DFT results

| Compound | Case | Functional | Remark | Result |
|---|---|---|---|---|
| Si(110), with one H on each top Si atom, then modified (added H: 6.4 per nm²) | recoil ejection of H from the surface, kick along the outward normal to the H atom, which has 1 H-Si bond to the surface and is outermost, 1.25 nm² cell at 0 K, one trajectory after a recoil of 4.058 eV | r²SCAN molecular dynamics | - | change in potential energy ΔU at t = 2.03 fs 1.13 eV; change in potential energy ΔU at t = 4.65 fs 2.62 eV; change in potential energy ΔU at t = 8.53 fs 3.35 eV; change in potential energy ΔU at t = 13.98 fs 3.64 eV |
| non-crystalline HfO2 bearing 6.7 OH nm⁻², then with Cl in place of OH at 1.7 nm⁻² | recoil ejection of HfCl from the surface, single trajectory, E_recoil = 13.71 eV, HfCl with its bridging ligands kicked collectively along the outward normal, 6 Hf–O + 1 Cl–Hf bonds to the surface, Hf depth 3.57 Å below the top atom, cell area 1.19 nm², 0 K | r²SCAN molecular dynamics | may be off, as the trajectory didn't conserve energy well; a learned potential made the glass | change in potential energy ΔU at t = 190.18 fs 9.88 eV; change in potential energy ΔU at t = 238.18 fs 9.88 eV; change in potential energy ΔU at t = 293.65 fs 9.19 eV; change in potential energy ΔU at t = 350.63 fs 9.38 eV; change in potential energy ΔU at t = 409.58 fs 9.62 eV |